Calculated properties

With r²SCAN+SOC, we obtain for Al2B2P3Sb (R3m) a directional harmonic mean hole mass ⟨1/mh*⟩⁻¹ of 0.294 m_0.
With DFT-PBEsol, we obtain for Mg5NiO6 (C2/m, monoclinic) (remark: doubtful) a directional harmonic mean hole mass ⟨1/mh*⟩⁻¹ of 1.628 m_0.
Calculations on Sr2ZnSe2F2 (P-4m2, tetragonal) with DFT-r2SCAN (remark: doubtful) yield a directional harmonic mean hole mass ⟨1/mh*⟩⁻¹ of 0.819 m_0.
With DFT-r2SCAN, we obtain for RbLaPbF6 (P3, trigonal) a directional harmonic mean hole mass ⟨1/mh*⟩⁻¹ of 4.016 m_0.
Calculations on LaPtBiO6 (P312) with vdW-DF-cx (remark: doubtful) yield a directional harmonic mean hole mass ⟨1/mh*⟩⁻¹ of 1.811 m_0.
Calculations on ZrCoAs (F-43m) with DFT-PBEsol yield a directional harmonic mean hole mass ⟨1/mh*⟩⁻¹ of 1.198 m_0, a Hill-averaged shear modulus GH of 88.97 GPa, a Hill-averaged Young's modulus of 226.9 GPa, an elastic stiffness coefficient c11 of 299.9 GPa and an elastic stiffness coefficient c12 of 102.1 GPa.
Calculations on Mg4SbPN6 (Cm, monoclinic) with DFT-r2SCAN yield a directional harmonic mean hole mass ⟨1/mh*⟩⁻¹ of 1.421 m_0.
Calculations on NbCoSi (F-43m, cubic) with HLE17 yield a directional harmonic mean hole mass ⟨1/mh*⟩⁻¹ of 0.524 m_0.
Calculations on LaYTl2Te3S (Pm, monoclinic) with vdW-DF-cx yield a directional harmonic mean hole mass ⟨1/mh*⟩⁻¹ of 0.333 m_0.
With DFT (LDA), we obtain for Li5InO4 (P2/m) (remark: doubtful) a directional harmonic mean hole mass ⟨1/mh*⟩⁻¹ of 1.753 m_0.
Calculations on SbP5 (Cm, monoclinic) with rev-vdW-DF2 (remark: doubtful: the gap is so narrow that the bands may be inverted) yield a directional harmonic mean hole mass ⟨1/mh*⟩⁻¹ of 0.286 m_0.
With TASK, we obtain for HfSn4Se10 (P-3m1, trigonal) a directional harmonic mean hole mass ⟨1/mh*⟩⁻¹ of 0.936 m_0.
With HSE12s, we obtain for Rb3KCu4O4 (Imm2, orthorhombic) (remark: doubtful) a directional harmonic mean hole mass ⟨1/mh*⟩⁻¹ of 0.949 m_0.
Calculations on Ba2SrY4O9 (R3) with DFT-PBEsol (remark: doubtful) yield a directional harmonic mean hole mass ⟨1/mh*⟩⁻¹ of 2.450 m_0.
Calculations on Be2SnGeP4 (I-4, tetragonal) with DFT-r2SCAN yield a directional harmonic mean hole mass ⟨1/mh*⟩⁻¹ of 0.252 m_0.
Calculations on KNa2POS3 (Cm, monoclinic) with DFT-r2SCAN yield a directional harmonic mean hole mass ⟨1/mh*⟩⁻¹ of 1.279 m_0.
Calculations on BeCu2Cl4 (I-42m) with DFT-PBEsol yield a directional harmonic mean hole mass ⟨1/mh*⟩⁻¹ of 1.837 m_0, a Hill-averaged shear modulus GH of 13.67 GPa, a Hill-averaged Young's modulus of 36.07 GPa, an elastic stiffness coefficient c11 of 43.16 GPa and an elastic stiffness coefficient c12 of 21.63 GPa.
With DFT (LDA), we obtain for Sc3InO6 (P-3m1) a directional harmonic mean hole mass ⟨1/mh*⟩⁻¹ of 0.818 m_0.
With r²SCAN+D3(BJ), we obtain for Cs2Sn2Br5Cl (Pmc2_1, orthorhombic) a directional harmonic mean hole mass ⟨1/mh*⟩⁻¹ of 1.346 m_0.
Calculations on LuZnPO (R-3m, rhombohedral) with DFT (LDA) yield a directional harmonic mean hole mass ⟨1/mh*⟩⁻¹ of 0.329 m_0.
Calculations on NaAlSe2 (R-3m, rhombohedral) with SCAN yield a directional harmonic mean hole mass ⟨1/mh*⟩⁻¹ of 0.551 m_0.
With DFT-r2SCAN, we obtain for In2Ga2BNP4 (Cm, monoclinic) a directional harmonic mean hole mass ⟨1/mh*⟩⁻¹ of 0.221 m_0 and an alloy formation enthalpy from the Cm parent compounds Ga4BNP4 and In4BNP4 of 39.45 meV per atom.
With DFT-r2SCAN, we obtain for GaAlNP (Pmc21) a directional harmonic mean hole mass ⟨1/mh*⟩⁻¹ of 0.476 m_0.
With DFT-PBEsol, we obtain for Ba2AuAs (R3m) (remark: doubtful) a directional harmonic mean hole mass ⟨1/mh*⟩⁻¹ of 1.460 m_0.